According to r2SCAN, Y3MnCo8 [R3m] has a (ρλ)_max (worst transport axis) of 25.7 ×10⁻¹⁶ Ω m² and a spin polarisation of the current of 39 %.